| Crystal | Symmetry | Method | Result |
|---|---|---|---|
| TlCuHfSe3 | Cmcm | r²SCAN | rms vibrational amplitude of Hf in the a direction at 298 K 0.088 angstrom; rms displacement of Hf along the b axis at 298 K 0.107 angstrom; 298 K rms displacement ⟨u_c²⟩^(1/2) of hafnium atoms 0.110 angstrom; rms vibrational amplitude of Se in the a direction at 298 K 0.094 angstrom; rms displacement of Se along the b axis at 298 K 0.103 angstrom; 298 K rms displacement ⟨u_c²⟩^(1/2) of selenium atoms 0.097 angstrom |
| NiCrTiS4 | Imma | r²SCAN | rms vibrational amplitude of Ni in the a direction at 298 K 0.078 angstrom; rms displacement of Ni along the b axis at 298 K 0.084 angstrom; 298 K rms displacement ⟨u_c²⟩^(1/2) of nickel atoms 0.095 angstrom; rms vibrational amplitude of Cr in the a direction at 298 K 0.077 angstrom; rms displacement of Cr along the b axis at 298 K 0.072 angstrom; 298 K rms displacement ⟨u_c²⟩^(1/2) of chromium atoms 0.083 angstrom |
| Ba8Zr3Sb4O24 | I4/mmm | r²SCAN | 298 K rms displacement ⟨u_c²⟩^(1/2) of oxygen atoms 0.087 angstrom; u_rms of O perpendicular to c at 298 K 0.087 angstrom |
| BaAuF6 | P-1 | r²SCAN | rms vibrational amplitude of F in the a direction at 298 K 0.122 angstrom; rms displacement of F along the b axis at 298 K 0.131 angstrom; 298 K rms displacement ⟨u_c²⟩^(1/2) of fluorine atoms 0.130 angstrom |
| Zn2GeSiAs4 | I-42m | r²SCAN | 298 K rms displacement ⟨u_c²⟩^(1/2) of zinc atoms 0.102 angstrom; u_rms of Zn perpendicular to c at 298 K 0.102 angstrom; 298 K rms displacement ⟨u_c²⟩^(1/2) of germanium atoms 0.089 angstrom; u_rms of Ge perpendicular to c at 298 K 0.085 angstrom; 298 K rms displacement ⟨u_c²⟩^(1/2) of silicon atoms 0.087 angstrom; u_rms of Si perpendicular to c at 298 K 0.084 angstrom |
| BaFe2(P2O7)2 | P-1 | r2SCAN+U | rms vibrational amplitude of Ba in the a direction at 298 K 0.124 angstrom; rms displacement of Ba along the b axis at 298 K 0.089 angstrom; 298 K rms displacement ⟨u_c²⟩^(1/2) of barium atoms 0.133 angstrom; rms vibrational amplitude of Fe in the a direction at 298 K 0.069 angstrom; rms displacement of Fe along the b axis at 298 K 0.067 angstrom; 298 K rms displacement ⟨u_c²⟩^(1/2) of iron atoms 0.076 angstrom |
| BaAlGeH | P3m1 | r²SCAN | 298 K rms displacement ⟨u_c²⟩^(1/2) of hydrogen atoms 0.139 angstrom; u_rms of H perpendicular to c at 298 K 0.155 angstrom |
| MgMn2WO6 | P2_1/c | r2SCAN+U | rms vibrational amplitude of W in the a direction at 298 K 0.062 angstrom; rms displacement of W along the b axis at 298 K 0.060 angstrom; 298 K rms displacement ⟨u_c²⟩^(1/2) of tungsten atoms 0.061 angstrom; rms vibrational amplitude of O in the a direction at 298 K 0.085 angstrom; rms displacement of O along the b axis at 298 K 0.085 angstrom; 298 K rms displacement ⟨u_c²⟩^(1/2) of oxygen atoms 0.089 angstrom |
| LaMg2Pd | Cmcm | r²SCAN | rms vibrational amplitude of La in the a direction at 298 K 0.109 angstrom; rms displacement of La along the b axis at 298 K 0.095 angstrom; 298 K rms displacement ⟨u_c²⟩^(1/2) of lanthanum atoms 0.112 angstrom; rms vibrational amplitude of Mg in the a direction at 298 K 0.107 angstrom; rms displacement of Mg along the b axis at 298 K 0.109 angstrom; 298 K rms displacement ⟨u_c²⟩^(1/2) of magnesium atoms 0.103 angstrom |
| SrZnSb | C2/m | r2SCAN+rVV10 | rms vibrational amplitude of Sb in the a direction at 298 K 0.091 angstrom; rms displacement of Sb along the b axis at 298 K 0.104 angstrom; 298 K rms displacement ⟨u_c²⟩^(1/2) of antimony atoms 0.105 angstrom |
| BaSr3Sn2 | Pmc2_1 | r²SCAN | rms vibrational amplitude of Ba in the a direction at 298 K 0.139 angstrom; rms displacement of Ba along the b axis at 298 K 0.134 angstrom; 298 K rms displacement ⟨u_c²⟩^(1/2) of barium atoms 0.125 angstrom; rms vibrational amplitude of Sr in the a direction at 298 K 0.133 angstrom; rms displacement of Sr along the b axis at 298 K 0.126 angstrom; 298 K rms displacement ⟨u_c²⟩^(1/2) of strontium atoms 0.140 angstrom |
| MgFe2PdO6 | R3 | r2SCAN+U | 298 K rms displacement ⟨u_c²⟩^(1/2) of magnesium atoms 0.073 angstrom; u_rms of Mg perpendicular to c at 298 K 0.068 angstrom; 298 K rms displacement ⟨u_c²⟩^(1/2) of iron atoms 0.065 angstrom; u_rms of Fe perpendicular to c at 298 K 0.062 angstrom; 298 K rms displacement ⟨u_c²⟩^(1/2) of palladium atoms 0.051 angstrom; u_rms of Pd perpendicular to c at 298 K 0.049 angstrom |
| NaBa2AgO4 | P4/mmm | r²SCAN | 298 K rms displacement ⟨u_c²⟩^(1/2) of oxygen atoms 0.116 angstrom; u_rms of O perpendicular to c at 298 K 0.085 angstrom |
| Sc2SeS2 | Immm | r²SCAN | rms vibrational amplitude of S in the a direction at 298 K 0.086 angstrom; rms displacement of S along the b axis at 298 K 0.073 angstrom; 298 K rms displacement ⟨u_c²⟩^(1/2) of sulfur atoms 0.096 angstrom |
| 8H hexagonal perovskite Ba2CrTaO6 | - | r2SCAN+U | 298 K rms displacement ⟨u_c²⟩^(1/2) of oxygen atoms 0.078 angstrom; u_rms of O perpendicular to c at 298 K 0.079 angstrom |
| potassium dawsonite (KAl(CO3)(OH)2) | - | r²SCAN | rms vibrational amplitude of K in the a direction at 298 K 0.168 angstrom; rms displacement of K along the b axis at 298 K 0.125 angstrom; 298 K rms displacement ⟨u_c²⟩^(1/2) of potassium atoms 0.128 angstrom; rms vibrational amplitude of Al in the a direction at 298 K 0.138 angstrom; rms displacement of Al along the b axis at 298 K 0.093 angstrom; 298 K rms displacement ⟨u_c²⟩^(1/2) of aluminum atoms 0.079 angstrom |
| BeCdSi2P4 | I-4 | r²SCAN | 298 K rms displacement ⟨u_c²⟩^(1/2) of phosphorus atoms 0.078 angstrom; u_rms of P perpendicular to c at 298 K 0.078 angstrom |
| ditantalum silicide (Ta2Si) | I4/mcm | r²SCAN | 298 K rms displacement ⟨u_c²⟩^(1/2) of tantalum atoms 0.054 angstrom; u_rms of Ta perpendicular to c at 298 K 0.054 angstrom; 298 K rms displacement ⟨u_c²⟩^(1/2) of silicon atoms 0.056 angstrom; u_rms of Si perpendicular to c at 298 K 0.058 angstrom |
| BaSn(PO4)2 | P-3 | r²SCAN | 298 K rms displacement ⟨u_c²⟩^(1/2) of barium atoms 0.099 angstrom; u_rms of Ba perpendicular to c at 298 K 0.101 angstrom; 298 K rms displacement ⟨u_c²⟩^(1/2) of tin atoms 0.074 angstrom; u_rms of Sn perpendicular to c at 298 K 0.066 angstrom; 298 K rms displacement ⟨u_c²⟩^(1/2) of phosphorus atoms 0.080 angstrom; u_rms of P perpendicular to c at 298 K 0.068 angstrom |
| magnesium silicide (Mg2Si) | Pnma | r²SCAN | rms vibrational amplitude of Mg in the a direction at 298 K 0.115 angstrom; rms displacement of Mg along the b axis at 298 K 0.122 angstrom; 298 K rms displacement ⟨u_c²⟩^(1/2) of magnesium atoms 0.107 angstrom; rms vibrational amplitude of Si in the a direction at 298 K 0.101 angstrom; rms displacement of Si along the b axis at 298 K 0.106 angstrom; 298 K rms displacement ⟨u_c²⟩^(1/2) of silicon atoms 0.092 angstrom |
| Sr2Mg2P3 | C2/m | r²SCAN | rms vibrational amplitude of P in the a direction at 298 K 0.088 angstrom; rms displacement of P along the b axis at 298 K 0.092 angstrom; 298 K rms displacement ⟨u_c²⟩^(1/2) of phosphorus atoms 0.086 angstrom |
| Ba2CaP2 | P2_1/c | r2SCAN+rVV10 | rms vibrational amplitude of Ba in the a direction at 298 K 0.128 angstrom; rms displacement of Ba along the b axis at 298 K 0.131 angstrom; 298 K rms displacement ⟨u_c²⟩^(1/2) of barium atoms 0.121 angstrom; rms vibrational amplitude of Ca in the a direction at 298 K 0.110 angstrom; rms displacement of Ca along the b axis at 298 K 0.113 angstrom; 298 K rms displacement ⟨u_c²⟩^(1/2) of calcium atoms 0.116 angstrom |
| cubanite (CuFe2S3) | Pnma | r²SCAN | rms vibrational amplitude of S in the a direction at 298 K 0.103 angstrom; rms displacement of S along the b axis at 298 K 0.102 angstrom; 298 K rms displacement ⟨u_c²⟩^(1/2) of sulfur atoms 0.099 angstrom |
| Mg2TiSiN4 | Pmn21 | r²SCAN | rms vibrational amplitude of Si in the a direction at 298 K 0.057 angstrom; rms displacement of Si along the b axis at 298 K 0.057 angstrom; 298 K rms displacement ⟨u_c²⟩^(1/2) of silicon atoms 0.061 angstrom; rms vibrational amplitude of N in the a direction at 298 K 0.067 angstrom; rms displacement of N along the b axis at 298 K 0.066 angstrom; 298 K rms displacement ⟨u_c²⟩^(1/2) of nitrogen atoms 0.072 angstrom |
| Sc2C | P-3m1 | r²SCAN | 298 K rms displacement ⟨u_c²⟩^(1/2) of scandium atoms 0.076 angstrom; u_rms of Sc perpendicular to c at 298 K 0.076 angstrom; 298 K rms displacement ⟨u_c²⟩^(1/2) of carbon atoms 0.087 angstrom; u_rms of C perpendicular to c at 298 K 0.077 angstrom |
| triclinic La2W2O9 | - | r²SCAN | rms vibrational amplitude of O in the a direction at 298 K 0.091 angstrom; rms displacement of O along the b axis at 298 K 0.099 angstrom; 298 K rms displacement ⟨u_c²⟩^(1/2) of oxygen atoms 0.095 angstrom |
| Tb2SnS5 | Pbam | r²SCAN | rms vibrational amplitude of Tb in the a direction at 298 K 0.095 angstrom; rms displacement of Tb along the b axis at 298 K 0.078 angstrom; 298 K rms displacement ⟨u_c²⟩^(1/2) of terbium atoms 0.072 angstrom; rms vibrational amplitude of Sn in the a direction at 298 K 0.090 angstrom; rms displacement of Sn along the b axis at 298 K 0.076 angstrom; 298 K rms displacement ⟨u_c²⟩^(1/2) of tin atoms 0.071 angstrom |
| Mg3MnSe4 | Pmn21 | r2SCAN+rVV10 | rms vibrational amplitude of Mg in the a direction at 298 K 0.125 angstrom; rms displacement of Mg along the b axis at 298 K 0.126 angstrom; 298 K rms displacement ⟨u_c²⟩^(1/2) of magnesium atoms 0.131 angstrom; rms vibrational amplitude of Mn in the a direction at 298 K 0.125 angstrom; rms displacement of Mn along the b axis at 298 K 0.125 angstrom; 298 K rms displacement ⟨u_c²⟩^(1/2) of manganese atoms 0.131 angstrom |
| BaSiS3 | C2/c | r2SCAN+rVV10 | rms vibrational amplitude of Ba in the a direction at 298 K 0.127 angstrom; rms displacement of Ba along the b axis at 298 K 0.127 angstrom; 298 K rms displacement ⟨u_c²⟩^(1/2) of barium atoms 0.113 angstrom; rms vibrational amplitude of Si in the a direction at 298 K 0.110 angstrom; rms displacement of Si along the b axis at 298 K 0.111 angstrom; 298 K rms displacement ⟨u_c²⟩^(1/2) of silicon atoms 0.101 angstrom |
| manganese(II) hexacyanoferrate(II) (Mn2Fe(CN)6) | P-31m | r²SCAN | 298 K rms displacement ⟨u_c²⟩^(1/2) of nitrogen atoms 0.111 angstrom; u_rms of N perpendicular to c at 298 K 0.117 angstrom |
| NaZnHSe | R-3m | r²SCAN | 298 K rms displacement ⟨u_c²⟩^(1/2) of selenium atoms 0.140 angstrom; u_rms of Se perpendicular to c at 298 K 0.098 angstrom |
| CaMg30VO32 | P4/mmm | r2SCAN+U | 298 K rms displacement ⟨u_c²⟩^(1/2) of oxygen atoms 0.063 angstrom; u_rms of O perpendicular to c at 298 K 0.063 angstrom |